Simulation summary

When InAlSeS2 (Cmc21) is calculated with r²SCAN+rVV10, the ρ is 4.05 g cm⁻³, the signed distance to the hull of all other phases (positive above) is 29 meV atom⁻¹ and the crystal binding energy relative to isolated atoms is 4.00 eV/atom.
We ran r²SCAN+U on Ba2MnV2O8(OH) (P21/m) and found that its ρ is 4.66 g cm⁻³ and its signed distance to the hull of all other phases (positive above) is -21 meV atom⁻¹.
We ran r2SCAN on gallium arsenate (P2/c) and found that its ρ is 6.18 g cm⁻³ and its crystal binding energy relative to isolated atoms is 4.46 eV/atom. Experimentally, GaAsO4 (hexagonal, P3121) has a density of 4.2 g/cm³.
When Sm4SnS2 (Cmcm) is calculated with r2SCAN, the ρ is 6.96 g cm⁻³, the signed distance to the hull of all other phases (positive above) is 17 meV atom⁻¹ and the DOS at EF is 0.54 per eV per atom.
When chalcopyrite zinc silicon arsenide is calculated with r2SCAN, the ρ is 4.71 g cm⁻³, the signed distance to the hull of all other phases (positive above) is -106 meV atom⁻¹ and the crystal binding energy relative to isolated atoms is 3.25 eV/atom. Experimentally, it has a density of 4.7 g/cm³ (chalcopyrite).
When Nd3In4Ge (I4/mcm) (spin-unpolarized) is calculated with r2SCAN, the ρ is 7.47 g cm⁻³ and the DOS at EF is 0.522 per eV per atom.
We ran r2SCAN on Mn4N3 (I4/mmm) and found that its ρ is 6.14 g cm⁻³, its signed distance to the hull of all other phases (positive above) is 27 meV atom⁻¹, its crystal binding energy relative to isolated atoms is 4.46 eV/atom and its DOS at EF is 0.34 per eV per atom.
We ran rev-vdW-DF2 on CaZnSn (P63/mmc) and found that its ρ is 5.13 g cm⁻³, its signed distance to the hull of all other phases (positive above) is 39 meV atom⁻¹ and its DOS at EF is 0.20 per eV per atom.